First-principles data

We ran DFT (PBEsol) on MnRuZnGa (F-43m) (AFM ↑↑↓↓) and found that its magnetization M is 0.00 Bohr magnetons per atom.